DFT results

ωB97M-V/SMD//B3LYP-D4 gives the splitting of the silicon–bromine bond of Si(SiH₃)₃–Br (a cluster mimicking silicon etched with a halogen) by OH⁻ in water (without additional explicit water molecules, etchant 1 mol L⁻¹, direct path (no adduct)) (remark: this method missed its lab check; no saddle was found, so a constrained structure stands in for it; with so few waters the separated reactants lie too high, so the etchant seems too reactive) an electronic energy of the transition state relative to the separated reactants (Si-O forms and Si-Br breaks) of -10.3 kJ/mol.